Q: What does r2SCAN+rVV10 give for ZrCp(NMe2)3 adsorbed on bare wurtzite ZnO(10-10) (adsorbed without dissociation, 0.54/nm²) (remark: partly dissociated, with a bond stretched by over 18%)?
A: The shortest bond from adsorbate Zr to surface O is 2.16 Å, the shortest bond from adsorbate N to surface Zn is 1.98 Å, the largest change in Zr-N bond length on adsorption is 0.395 Å, the largest change in Zr-C bond length on adsorption is -0.076 Å and the largest change in C-N bond length on adsorption is 0.033 Å.